With r²SCAN on HSE06 geometries, we obtain for F on O's site next to a vacancy of O in HfO2 [Pca21] (charge 0, spin 1/2, on the O site with 3 Hf at a mean 2.10 Å and the O site with 4 Hf at a mean 2.18 Å, about C1 symmetry, nucleus: Hf with 7 O at 2.04 to 2.27 Å, 3.49 Å from the atom with the most spin) (remark: hardly checked against measurements for such a metal; the electron may be partly the host's own; the orbital term is left out, and may be large; the isotropic part lacks core polarization) an isotropic hyperfine coupling constant of ¹⁷⁷Hf of 8.82 MHz and a ¹⁷⁷Hf dipolar HFC A$_{dip}$ (A∥ = A$_{iso}$ + 2A_dip) of 0.39 MHz.